DFT results

With r²SCAN+rVV10, we obtain for the etch step (*CH2)(*O)2SiF + H(g) → (*CH2)(*O)SiHF + *O• (H• breaking the Si-O back bond, from the Si side; CH2 in place of one of the site's O neighbours) on hydroxylated (101) face of α-cristobalite (SiO2) bearing 4.9 Q³ silanols per nm² (lateral cell size: 1.63 nm²) (remark: the saddle may be that of another motion; charges from the smooth valence density) a Bader charge of the reacting O atom at the transition state of -0.88 e, a Bader charge of the reacting Si atom at the transition state of 3.00 e and a Bader charge of the reacting H atom at the transition state of -0.65 e.